First-principles data

According to PBEsol+SOC, Sc4Bi3Se (Cmmm) has a TCR at room temperature of 0.36 % per K, a resistivity ρ at T = 77 K of 5.9 μΩ·cm, a lowest 8 nm nanowire resistivity among the three axes at room temperature of 50 μΩ·cm, a current-weighted carrier mean free path ℓ (300 K) of 6.8 nm, a Drude relaxation time at room temperature of 12 fs and an electronic contribution to the thermal conductivity at room temperature (Wiedemann–Franz law) of 21 W/mK. At the PBEsol+SOC level, Mg2PtSi (P63/mmc) shows a TCR at room temperature of 0.37 % per K, a resistivity ρ at T = 77 K of 2.2 μΩ·cm, a lowest 8 nm nanowire resistivity among the three axes at room temperature of 22 μΩ·cm, a current-weighted carrier mean free path ℓ (300 K) of 14 nm, a Drude relaxation time at room temperature of 18 fs and an electronic contribution to the thermal conductivity at room temperature (Wiedemann–Franz law) of 49 W/mK. At the DFT-r2SCAN level, NaAlSi (P4/nmm) shows a TCR at room temperature of 0.38 % per K, a resistivity ρ at T = 77 K of 18 μΩ·cm, a lowest 8 nm nanowire resistivity among the three axes at room temperature of 130 μΩ·cm, a current-weighted carrier mean free path ℓ (300 K) of 7.8 nm, a Drude relaxation time at room temperature of 13 fs and an electronic contribution to the thermal conductivity at room temperature (Wiedemann–Franz law) of 5.1 W/mK. According to DFT-r2SCAN, ordered La2AsSe0.75S0.25 (R-3m) has a TCR at room temperature of 0.35 % per K, a resistivity ρ at T = 77 K of 3.6 μΩ·cm, a lowest 8 nm nanowire resistivity among the three axes at room temperature of 47 μΩ·cm, a current-weighted carrier mean free path ℓ (300 K) of 9.9 nm, a Drude relaxation time at room temperature of 15 fs and an electronic contribution to the thermal conductivity at room temperature (Wiedemann–Franz law) of 35 W/mK. According to PBEsol+SOC, Hf4AlC2S (P-6m2) has a TCR at room temperature of 0.40 % per K, a resistivity ρ at T = 77 K of 2.6 μΩ·cm, a lowest 8 nm nanowire resistivity among the three axes at room temperature of 34 μΩ·cm, a current-weighted carrier mean free path ℓ (300 K) of 13 nm, a Drude relaxation time at room temperature of 23 fs and an electronic contribution to the thermal conductivity at room temperature (Wiedemann–Franz law) of 35 W/mK. At the DFT-PBEsol level, Nb7P4 (C2/m) shows a TCR at room temperature of 0.38 % per K, a resistivity ρ at T = 77 K of 12 μΩ·cm, a lowest 8 nm nanowire resistivity among the three axes at room temperature of 97 μΩ·cm, a current-weighted carrier mean free path ℓ (300 K) of 2.5 nm, a Drude relaxation time at room temperature of 8.0 fs and an electronic contribution to the thermal conductivity at room temperature (Wiedemann–Franz law) of 7.8 W/mK. According to PBEsol+SOC, Ba2Bi (I4/mmm) has a TCR at room temperature of 0.34 % per K, a resistivity ρ at T = 77 K of 46 μΩ·cm, a lowest 8 nm nanowire resistivity among the three axes at room temperature of 170 μΩ·cm, a current-weighted carrier mean free path ℓ (300 K) of 2.6 nm, a Drude relaxation time at room temperature of 7.7 fs and an electronic contribution to the thermal conductivity at room temperature (Wiedemann–Franz law) of 3.8 W/mK. According to PBEsol+SOC, alpha-tungsten monoboride has a TCR at room temperature of 0.40 % per K, a resistivity ρ at T = 77 K of 2.2 μΩ·cm, a lowest 8 nm nanowire resistivity among the three axes at room temperature of 27 μΩ·cm, a current-weighted carrier mean free path ℓ (300 K) of 7.1 nm, a Drude relaxation time at room temperature of 9.3 fs and an electronic contribution to the thermal conductivity at room temperature (Wiedemann–Franz law) of 44 W/mK. According to DFT-r2SCAN, Ti2ZnC (P63/mmc) has a TCR at room temperature of 0.38 % per K, a resistivity ρ at T = 77 K of 4.9 μΩ·cm, a lowest 8 nm nanowire resistivity among the three axes at room temperature of 28 μΩ·cm, a current-weighted carrier mean free path ℓ (300 K) of 5.0 nm, a Drude relaxation time at room temperature of 9.6 fs and an electronic contribution to the thermal conductivity at room temperature (Wiedemann–Franz law) of 26 W/mK. According to PBEsol+SOC, Sc3Sb2Te (Immm) has a TCR at room temperature of 0.37 % per K, a resistivity ρ at T = 77 K of 3.0 μΩ·cm, a lowest 8 nm nanowire resistivity among the three axes at room temperature of 33 μΩ·cm, a current-weighted carrier mean free path ℓ (300 K) of 10 nm, a Drude relaxation time at room temperature of 17 fs and an electronic contribution to the thermal conductivity at room temperature (Wiedemann–Franz law) of 36 W/mK. At the DFT-r2SCAN level, Ti3SiC (Cmcm) shows a TCR at room temperature of 0.43 % per K, a resistivity ρ at T = 77 K of 2.2 μΩ·cm, a lowest 8 nm nanowire resistivity among the three axes at room temperature of 20 μΩ·cm, a current-weighted carrier mean free path ℓ (300 K) of 4.6 nm, a Drude relaxation time at room temperature of 12 fs and an electronic contribution to the thermal conductivity at room temperature (Wiedemann–Franz law) of 26 W/mK. At the DFT-r2SCAN level, Zr5Si4 (P41212) shows a TCR at room temperature of 0.38 % per K, a resistivity ρ at T = 77 K of 10 μΩ·cm, a lowest 8 nm nanowire resistivity among the three axes at room temperature of 95 μΩ·cm, a current-weighted carrier mean free path ℓ (300 K) of 3.6 nm, a Drude relaxation time at room temperature of 12 fs and an electronic contribution to the thermal conductivity at room temperature (Wiedemann–Franz law) of 8.9 W/mK. According to PBEsol+SOC, PtZn3 (I4/mmm) has a TCR at room temperature of 0.35 % per K, a resistivity ρ at T = 77 K of 2.2 μΩ·cm, a lowest 8 nm nanowire resistivity among the three axes at room temperature of 22 μΩ·cm, a current-weighted carrier mean free path ℓ (300 K) of 12 nm, a Drude relaxation time at room temperature of 11 fs and an electronic contribution to the thermal conductivity at room temperature (Wiedemann–Franz law) of 69 W/mK. At the DFT-r2SCAN level, BaAuGe3 (I4mm) shows a TCR at room temperature of 0.35 % per K, a resistivity ρ at T = 77 K of 3.8 μΩ·cm, a lowest 8 nm nanowire resistivity among the three axes at room temperature of 29 μΩ·cm, a current-weighted carrier mean free path ℓ (300 K) of 10 nm, a Drude relaxation time at room temperature of 9.8 fs and an electronic contribution to the thermal conductivity at room temperature (Wiedemann–Franz law) of 35 W/mK. At the DFT-r2SCAN level, Sc4Sb3Se (Cmmm) shows a TCR at room temperature of 0.37 % per K, a resistivity ρ at T = 77 K of 3.0 μΩ·cm, a lowest 8 nm nanowire resistivity among the three axes at room temperature of 38 μΩ·cm, a current-weighted carrier mean free path ℓ (300 K) of 12 nm, a Drude relaxation time at room temperature of 18 fs and an electronic contribution to the thermal conductivity at room temperature (Wiedemann–Franz law) of 33 W/mK. At the DFT-r2SCAN level, Y3Pd4 (R-3) shows a TCR at room temperature of 0.34 % per K, a resistivity ρ at T = 77 K of 7.1 μΩ·cm, a lowest 8 nm nanowire resistivity among the three axes at room temperature of 61 μΩ·cm, a current-weighted carrier mean free path ℓ (300 K) of 8.1 nm, a Drude relaxation time at room temperature of 17 fs and an electronic contribution to the thermal conductivity at room temperature (Wiedemann–Franz law) of 22 W/mK.